Task: estimate the DFT-r2SCAN result for Y_La in LaRu3B2 (No. 191) (25% Y-doped).
Answer: N(E) within ~0.4 eV of EF 0.665 states/eV per atom

Task: estimate the DFT-PBE result for CuAu-type NaBi (remark: doubtful).
Answer: N(E) within ~0.4 eV of EF 0.399 states/eV per atom

Q: What does DFT-PBE give for Ba_Sr in SrPd2As2 (No. 139) (1 out of 5)?
A: The N(E) within ~0.4 eV of EF is 0.471 states/eV per atom.

Q: What does DFT-PBEsol give for a neutral Na vacancy in Na2Li4InSb (R-3m) (32-atom cell)?
A: The N(E) within ~0.4 eV of EF is 0.339 states/eV per atom.

Task: estimate the RPBE result for N_C in Li2Fe2CS (No. 99) (1 out of 4) (remark: doubtful).
Answer: N(E) within ~0.4 eV of EF 0.422 states/eV per atom

Q: What does LAK give for H_i⁰ in L12 Ag3In (No. 221) (32 atoms/cell) (remark: doubtful: the k-mesh, or the interpolation on it, may be too coarse)?
A: The N(E) within ~0.4 eV of EF is 0.263 states/eV per atom.

Task: estimate the r2SCAN+rVV10 result for ordered Ta0.25Nb0.75As0.5P0.5 (No. 8).
Answer: N(E) within ~0.4 eV of EF 0.232 states/eV per atom

Task: estimate the DFT-r2SCAN result for Ga substituting for Co in Fe2CoNi (P4/mmm) (25% Ga).
Answer: N(E) within ~0.4 eV of EF 0.730 states/eV per atom, spin polarization around the Fermi energy -59.26 %, net spin magnetization integrated over the cell 28.84 μ_B and maximum spin magnetic moment on a single atom 2.775 μ_B

Q: What does DFT-PBE give for HfIr3 (Pm-3m)?
A: The N(E) within ~0.4 eV of EF is 0.718 states/eV per atom.

Q: What does DFT-PBE give for As_Se in cubic PdSe2 (1 out of 16)?
A: The N(E) within ~0.4 eV of EF is 0.551 states/eV per atom.

Task: estimate the AM05 result for ordered W0.25Mo0.75N (No. 187).
Answer: N(E) within ~0.4 eV of EF 0.390 states/eV per atom

Task: estimate the DFT (LDA) result for Sb_W (site 1 of 2) in WSiC2 (No. 156) (1 out of 8).
Answer: N(E) within ~0.4 eV of EF 0.303 states/eV per atom